DFT results

When vacancy-assisted diffusion of substitutional aluminum on rhodium sites in face-centered cubic Rh (path: the lowest for long-range travel) is calculated with RPBE (remark: a rival form or path lies close; the same calculation in PBEsol missed its lab check), the pressure derivative of the migration barrier, dE_m/dP is 2.3 Å³, the dE_m/dε for in-plane biaxial strain, (111) plane (ε > 0 in tension, min. over orientations) is -70 meV/%, the strain derivative of the migration barrier for biaxial strain in the (111) plane (tensile positive), maximum over orientations is -31 meV/%, the min. dE_m/dε over orientations (uniaxial stress ∥ [100], tensile ε > 0) is -95 meV/% and the max. dE_m/dε over orientations (uniaxial stress ∥ [100], tensile ε > 0) is 27 meV/%.
We ran DFT-r2SCAN on interstitial hafnium diffusion in 4H-SiC (path: the lowest for long-range travel within one plane, charge +4) (remark: a rival form or path lies close; not checked against measurements) and found that its pressure derivative of the migration barrier, dE_m/dP is 1.7 Å³, its dE_m/dε for in-plane biaxial strain, (001) plane (ε > 0 in tension) is 337 meV/%, its min. dE_m/dε over orientations (uniaxial stress ∥ [100], tensile ε > 0) is 98 meV/% and its max. dE_m/dε over orientations (uniaxial stress ∥ [100], tensile ε > 0) is 191 meV/%.
We ran DFT-HSE06 on interstitial gold diffusion in Si-I (path: the lowest for long-range travel, charge +1) (remark: the same calculation in r2SCAN missed its lab check) and found that its pressure derivative of the migration barrier, dE_m/dP is -3.5 Å³, its dE_m/dε for in-plane biaxial strain, (001) plane (ε > 0 in tension) is 27 meV/%, its min. dE_m/dε over orientations (uniaxial stress ∥ [110], tensile ε > 0) is 8 meV/% and its max. dE_m/dε over orientations (uniaxial stress ∥ [110], tensile ε > 0) is 17 meV/%.
When interstitial tin diffusion in monoclinic ZrO2 (path: the lowest for long-range travel along one line, charge 0) is calculated with DFT-HSE06 (remark: a rival form or path lies close; not checked against measurements), the pressure derivative of the migration barrier, dE_m/dP is 9.5 Å³, the dE_m/dε for in-plane biaxial strain, (001) plane (ε > 0 in tension) is -100 meV/% and the change in migration barrier per unit tensile strain, uniaxial stress along [100] is -63 meV/%.